First-principles data

Task: estimate the r2SCAN result for the (10-10) surface of Mg3MnH7 (space group P63/mmc) (ending in Mg2H3 over 4 H).
Answer: shift of the outer H atoms toward the vacuum, relative to the slab midplane 0.13 Å and shift of the outer Mg atoms toward the vacuum, relative to the slab midplane -0.26 Å

Q: What does r2SCAN give for the (001) facet of SrRuIrAs2 (space group I-4m2) (outermost layer half a layer of Sr, subsurface As)?
A: The shift of the outer Sr atoms toward the vacuum, relative to the slab midplane is -0.53 Å.

Q: What does r2SCAN give for the (301) facet of NiPt8 (space group I4/mmm) (outermost layer NiPt8, subsurface NiPt8)?
A: The shift of the outer Pt atoms toward the vacuum, relative to the slab midplane is 0.00 Å and the shift of the outer Ni atoms toward the vacuum, relative to the slab midplane is -0.02 Å.

Q: What does r2SCAN give for the (110) facet of Ca2BiVO6 (space group Cmc2_1) (outermost layer O, subsurface CaO)?
A: The shift of the outer O atoms toward the vacuum, relative to the slab midplane is -0.13 Å.